We ran hybrid DFT (HSE06) on a neutral missing O atom (v_O) (site 1 of 2) in monoclinic Mg5NiO6 in #12 (36-atom cell) and found that its calculated gap between filled and empty levels is 2.110 eV, its net spin moment of the cell is 6 μB and its largest spin moment on one atom is 1.698 μB. We ran hybrid DFT (HSE06) on tetragonal NbAs in #109 and found that its calculated gap between filled and empty levels is 0.000 eV. We ran HSEsol on Cd3ZnS3Te in P3m1 and found that its calculated gap between filled and empty levels is 0.486 eV. When rhombohedral MnCr2GeS6 in #146 is calculated with HSE12, the calculated gap between filled and empty levels is 1.464 eV and the largest spin moment on one atom is 4.489 μB. We ran DFT (PBEsol) on neutral antisite In on the P sublattice (In_P) (site 1 of 2) in monoclinic ordered In0.75Al0.25P0.75As0.25 in #8 (32-atom cell) (remark: doubtful: the moment doesn't fit the electron count, so bands are partly filled on this k-mesh) and found that its calculated gap between filled and empty levels is 0.000 eV. We ran hybrid DFT (HSE06) on a neutral missing In atom (v_In) (next to 1 As and 3 Sb) in rhombohedral In3Al4AsSb6 in #160 (42-atom cell) and found that its calculated gap between filled and empty levels is 0.000 eV. When neutral interstitial Sb (Sb_i) in trigonal ordered GaP0.25As0.375Sb0.375 in #156 (48-atom cell) is calculated with TM, the calculated gap between filled and empty levels is 0.000 eV. When Bi substituting for Ge in rutile GeO2 in P42/mnm (1 in 8) is calculated with DFT (LDA), the calculated gap between filled and empty levels is 0.000 eV.